Within r²SCAN, K$_2$Be$_2$SnF$_8$ (R$\bar{3}$m, no. 166) is found to have an electron occupation of the 3p subshell per potassium atom of 6.0, a mean energy of the filled potassium 3p states measured from the valence band edge of -10.87 eV, an electron occupation of the 5s subshell per tin atom of 1.8, a mean energy of the filled tin 5s states measured from the valence band edge of -2.79 eV, an electron occupation of the 5p subshell per tin atom of 0.6 and a mean energy of the filled tin 5p states measured from the valence band edge of -3.79 eV. Zr$_3$FePd$_{12}$ (P4/mmm, no. 123) was studied in r²SCAN, where its electron occupation of the 4d subshell per zirconium atom equals 2.8, its centroid of the occupied Zr 4d PDOS (E$_F$ = 0) equals -3.39 eV, its electron occupation of the 3d subshell per iron atom equals 6.3, its centroid of the occupied Fe 3d PDOS (E$_F$ = 0) equals -4.32 eV, its electron occupation of the 4d subshell per palladium atom equals 9.3 and its centroid of the occupied Pd 4d PDOS (E$_F$ = 0) equals -3.32 eV. Within r2SCAN+U, rhombohedral Ca₂UMoO₆ (No. 146) is found to have an electron occupation of the 2p subshell per oxygen atom of 4.9 and a mean energy of the filled oxygen 2p states measured from the valence band edge of -3.47 eV. Co$_4$AsP$_3$ (Pm, no. 6) was studied in r²SCAN, where its electron occupation of the 3d subshell per cobalt atom equals 8.0, its centroid of the occupied Co 3d PDOS (E$_F$ = 0) equals -2.59 eV, its electron occupation of the 4s subshell per arsenic atom equals 1.6, its centroid of the occupied As 4s PDOS (E$_F$ = 0) equals -12.49 eV, its electron occupation of the 4p subshell per arsenic atom equals 3.5 and its centroid of the occupied As 4p PDOS (E$_F$ = 0) equals -5.22 eV. Ti$_3$InB (Pm$\bar{3}$m, no. 221) was studied in r²SCAN, where its electron occupation of the 2p subshell per boron atom equals 2.7 and its centroid of the occupied B 2p PDOS (E$_F$ = 0) equals -2.53 eV. PaSnI6 (C2/m) was studied in r2SCAN+rVV10, where its electron occupation of the 5p subshell per iodine atom equals 5.2 and its mean energy of the filled iodine 5p states measured from the valence band edge equals -2.63 eV. Within r²SCAN, Ti4Fe3Pt (P4/mmm) is found to have an electron occupation of the 3d subshell per titanium atom of 2.9, a centroid of the occupied Ti 3d PDOS (E$_F$ = 0) of -2.20 eV, an electron occupation of the 3d subshell per iron atom of 6.9, a centroid of the occupied Fe 3d PDOS (E$_F$ = 0) of -2.07 eV, an electron occupation of the 5d subshell per platinum atom of 8.8 and a centroid of the occupied Pt 5d PDOS (E$_F$ = 0) of -4.77 eV. Within r²SCAN, Mg$_4$RhBi (C2/c, no. 15) is found to have an electron occupation of the 4d subshell per rhodium atom of 9.0, a centroid of the occupied Rh 4d PDOS (E$_F$ = 0) of -2.15 eV, an electron occupation of the 6s subshell per bismuth atom of 1.9, a centroid of the occupied Bi 6s PDOS (E$_F$ = 0) of -11.19 eV, an electron occupation of the 6p subshell per bismuth atom of 4.8 and a centroid of the occupied Bi 6p PDOS (E$_F$ = 0) of -2.66 eV. Within r2SCAN+U, Ni$_3$Mn$_2$Nb(PO$_4$)$_6$ (P1, no. 1) is found to have an electron occupation of the 3d subshell per nickel atom of 8.1, a mean energy of the filled nickel 3d states measured from the valence band edge of -2.46 eV, an electron occupation of the 3d subshell per manganese atom of 4.9, a mean energy of the filled manganese 3d states measured from the valence band edge of -3.90 eV, an electron occupation of the 4d subshell per niobium atom of 2.5 and a mean energy of the filled niobium 4d states measured from the valence band edge of -5.40 eV. MgRhPdGe (F$\bar{4}$3m, no. 216) was studied in r²SCAN, where its electron occupation of the 4d subshell per rhodium atom equals 8.7, its centroid of the occupied Rh 4d PDOS (E$_F$ = 0) equals -2.73 eV, its electron occupation of the 4d subshell per palladium atom equals 9.4, its centroid of the occupied Pd 4d PDOS (E$_F$ = 0) equals -3.90 eV, its electron occupation of the 4s subshell per germanium atom equals 1.4 and its centroid of the occupied Ge 4s PDOS (E$_F$ = 0) equals -9.91 eV. Within r²SCAN, CrNi3Pt (C2/m) is found to have an electron occupation of the 3d subshell per chromium atom of 5.0, a centroid of the occupied Cr 3d PDOS (E$_F$ = 0) of -2.19 eV, an electron occupation of the 3d subshell per nickel atom of 8.8, a centroid of the occupied Ni 3d PDOS (E$_F$ = 0) of -2.14 eV, an electron occupation of the 5d subshell per platinum atom of 9.0 and a centroid of the occupied Pt 5d PDOS (E$_F$ = 0) of -4.08 eV. ZnIn$_3$Sn (P2$_1$/c, no. 14) was studied in r²SCAN, where its electron occupation of the 3d subshell per zinc atom equals 10, its centroid of the occupied Zn 3d PDOS (E$_F$ = 0) equals -7.78 eV, its electron occupation of the 5s subshell per indium atom equals 1.4, its centroid of the occupied In 5s PDOS (E$_F$ = 0) equals -4.89 eV, its electron occupation of the 5p subshell per indium atom equals 1.9 and its centroid of the occupied In 5p PDOS (E$_F$ = 0) equals -3.56 eV.